Calculated properties

- Al (space group Fm-3m), +1.5% biaxial strain in the (001) plane, other dimensions held: DFT (PBE) in-plane ρλ product 4.899 10⁻¹⁶ Ω m², c-axis resistivity–mean free path product 5.051 10⁻¹⁶ Ω m²
- hcp Y (space group P63/mmc), +1.5% biaxial strain in the (0001) plane: DFT (PBEsol) in-plane ρλ product 14.90 10⁻¹⁶ Ω m², c-axis resistivity–mean free path product 6.168 10⁻¹⁶ Ω m², energy difference ΔE with respect to the unstrained lattice 3.620 meV/atom, mean biaxial stress (tension positive) 1.266 GPa
- NiAs-type IrSn, ε_biax = -1.6% in the (0001) plane: r2SCAN meta-GGA in-plane ρλ product 9.796 10⁻¹⁶ Ω m², c-axis resistivity–mean free path product 15.01 10⁻¹⁶ Ω m², energy difference ΔE with respect to the unstrained lattice 8.262 meV/atom, mean biaxial stress (tension positive) -4.318 GPa
- β-Sn, ε_biax = -1.6% in the (001) plane: r2SCAN meta-GGA in-plane ρλ product 8.406 10⁻¹⁶ Ω m², c-axis resistivity–mean free path product 9.353 10⁻¹⁶ Ω m²
- RhAl (space group P6₃/mmc): r2SCAN meta-GGA in-plane ρλ product 8.931 10⁻¹⁶ Ω m², c-axis resistivity–mean free path product 5.716 10⁻¹⁶ Ω m², ν_VRH 0.328, isotropic aggregate VP 6.086 km s⁻¹, isotropic aggregate VS 3.080 km s⁻¹, Debye temperature from elastic constants 427.9 K
- PtCu2 (space group P-3m1): r2SCAN meta-GGA in-plane ρλ product 7.187 10⁻¹⁶ Ω m², c-axis resistivity–mean free path product 11.09 10⁻¹⁶ Ω m²
- AlB2-type VB₂ (space group P6/mmm): optB86b-vdW in-plane ρλ product 7.807 10⁻¹⁶ Ω m², c-axis resistivity–mean free path product 6.272 10⁻¹⁶ Ω m²
- B2 CoAl (space group Pm3̄m): DFT (PBE) in-plane ρλ product 17.22 10⁻¹⁶ Ω m², c-axis resistivity–mean free path product 17.05 10⁻¹⁶ Ω m²
- TaWMoP₃ (space group P3m1): r2SCAN meta-GGA in-plane ρλ product 14.61 10⁻¹⁶ Ω m², c-axis resistivity–mean free path product 10.55 10⁻¹⁶ Ω m², ν_VRH 0.246, isotropic aggregate VP 6.354 km s⁻¹, isotropic aggregate VS 3.687 km s⁻¹, Debye temperature from elastic constants 495.5 K
- TaVWC₂ (space group R3m): r2SCAN meta-GGA in-plane ρλ product 8.942 10⁻¹⁶ Ω m², c-axis resistivity–mean free path product 6.418 10⁻¹⁶ Ω m², ν_VRH 0.278, isotropic aggregate VP 6.290 km s⁻¹, isotropic aggregate VS 3.490 km s⁻¹, Debye temperature from elastic constants 513.6 K
- bcc Mo, uniaxial strain ε = +3% along [111]: DFT (PBEsol) in-plane ρλ product 5.988 10⁻¹⁶ Ω m², c-axis resistivity–mean free path product 5.875 10⁻¹⁶ Ω m², energy difference ΔE with respect to the unstrained lattice 11.09 meV/atom, longitudinal stress in uniaxial tension (+) or compression (−) 7.137 GPa
- tetragonal LaC2 (space group I4/mmm), +2% biaxial strain in the (001) plane: r2SCAN meta-GGA in-plane ρλ product 15.62 10⁻¹⁶ Ω m², c-axis resistivity–mean free path product 9.346 10⁻¹⁶ Ω m²
- Al2PSb (space group R-3m): r2SCAN meta-GGA in-plane ρλ product 10.92 10⁻¹⁶ Ω m², c-axis resistivity–mean free path product 16.24 10⁻¹⁶ Ω m²
- NbTiCN (space group P3m1), lattice parameters set to NbWCN values: DFT (PBEsol) in-plane ρλ product 9.022 10⁻¹⁶ Ω m², c-axis resistivity–mean free path product 14.35 10⁻¹⁶ Ω m²
- B2 AuZn, +1% [111] uniaxial strain, lateral dimensions fixed: r2SCAN meta-GGA in-plane ρλ product 8.217 10⁻¹⁶ Ω m², c-axis resistivity–mean free path product 8.082 10⁻¹⁶ Ω m²
- CoAs (space group P6₃/mmc): r2SCAN meta-GGA in-plane ρλ product 7.563 10⁻¹⁶ Ω m², c-axis resistivity–mean free path product 9.809 10⁻¹⁶ Ω m²
- Os (space group P6₃/mmc), at 1.5 gigapascals: DFT (PBEsol) in-plane ρλ product 6.368 10⁻¹⁶ Ω m², c-axis resistivity–mean free path product 4.305 10⁻¹⁶ Ω m²
- Hf₂ZrCN₂ (space group P3m1): DFT (PBEsol) in-plane ρλ product 8.665 10⁻¹⁶ Ω m², c-axis resistivity–mean free path product 10.43 10⁻¹⁶ Ω m², ν_VRH 0.219, isotropic aggregate VP 6.653 km s⁻¹, isotropic aggregate VS 3.989 km s⁻¹, Debye temperature from elastic constants 576.1 K
- AlB2-type MgB2 (space group P6/mmm): r2SCAN meta-GGA in-plane ρλ product 8.610 10⁻¹⁶ Ω m², c-axis resistivity–mean free path product 10.93 10⁻¹⁶ Ω m²
- NbC (space group P6̄m2): DFT (PBEsol) in-plane ρλ product 6.540 10⁻¹⁶ Ω m², c-axis resistivity–mean free path product 8.055 10⁻¹⁶ Ω m²
- ε-ZrH₂ (space group I4/mmm), at 16 gigapascals: DFT-LDA in-plane ρλ product 19.23 10⁻¹⁶ Ω m², c-axis resistivity–mean free path product 17.15 10⁻¹⁶ Ω m²
- hcp Tc (space group P6₃/mmc): DFT (PBEsol) in-plane ρλ product 5.513 10⁻¹⁶ Ω m², c-axis resistivity–mean free path product 3.797 10⁻¹⁶ Ω m²
- bcc Ta, ε_biax = -1.5% in the (001) plane: DFT (PBE) in-plane ρλ product 4.172 10⁻¹⁶ Ω m², c-axis resistivity–mean free path product 4.440 10⁻¹⁶ Ω m², energy difference ΔE with respect to the unstrained lattice 5.753 meV/atom, mean biaxial stress (tension positive) -3.601 GPa
- Au₂PdIn (space group P3m1): DFT (PBEsol) in-plane ρλ product 10.21 10⁻¹⁶ Ω m², c-axis resistivity–mean free path product 13.34 10⁻¹⁶ Ω m², ν_VRH 0.414, isotropic aggregate VP 3.396 km s⁻¹, isotropic aggregate VS 1.301 km s⁻¹, Debye temperature from elastic constants 169.2 K